DFT results

* wurtsalt ZnZrN2 (P3m1): HISS calculated electronic band gap at the HISS level 3.77 eV, calculated HISS minimum direct gap minus fundamental gap 0.81 eV